DFT results

At the r²SCAN+U shifted to the HSE06 gap level, SrMnO(BO3) (Pnma) shows a refractive index at 589 nm (along a) of 1.81, a refractive index at 589 nm (along b) of 1.97 and a refractive index at 589 nm (along c) of 1.93.

According to r²SCAN shifted to the HSE06 gap, Li4AlAsO6 (C2) has a refractive index at 589 nm (perpendicular to the ab plane) of 1.74, a refractive index at 589 nm (along b) of 1.77 and a refractive index at 589 nm (along a) of 1.77.

According to r²SCAN+rVV10 shifted to the HSE06 gap, orthorhombic BaTe3S6 (Cmc21) has a refractive index at 589 nm (along a) of 4.72, a refractive index at 589 nm (along b) of 3.55 and a refractive index at 589 nm (along c) of 4.06.

According to r²SCAN+rVV10 shifted to the HSE06 gap, rhombohedral NbHS2 (R3m) has a refractive index at 589 nm (across c) of 3.61 and a refractive index at 589 nm (along c) of 3.08.

According to r²SCAN+rVV10 shifted to the HSE06 gap, monoclinic C4H6FO6Tb (C2/m) has a refractive index at 589 nm (at 54° from c) of 1.52, a refractive index at 589 nm (at 25° from a) of 1.67 and a refractive index at 589 nm (along b) of 1.67.

At the r²SCAN+rVV10 shifted to the HSE06 gap level, tetragonal InAs (P42/mnm) shows a refractive index at 589 nm (across c) of 3.56 and a refractive index at 589 nm (along c) of 3.53. In experiments on InAs (F-43m), the refractive index is 3.5 (at 4000 nm). In experiments on InAs (zincblende, F-43m), the refractive index is 3.4.

At the r²SCAN+rVV10 shifted to the HSE06 gap level, C16H20NiO10 (P-1) shows a refractive index at 589 nm (at 48° from a) of 1.54, a refractive index at 589 nm (at 33° from b) of 1.88 and a refractive index at 589 nm (at 38° from c) of 2.08.

According to r²SCAN+rVV10 shifted to the HSE06 gap, orthorhombic Mn3K2Te4 (Ibam) has a refractive index at 589 nm (along a) of 2.58, a refractive index at 589 nm (along b) of 2.59 and a refractive index at 589 nm (along c) of 2.59.